Computed values

| Formula | Space group | Method | Remark | Mixing energy relative to As<sub>2</sub>OS<sub>2</sub> and As<sub>2</sub>OSe<sub>2</sub> in the P1 structure [meV atom⁻¹] |
|---|---|---|---|---|
| As2OSeS | P1, No. 1 | HISS | doubtful: it includes the strain energy of another functional's geometry | 14.51 |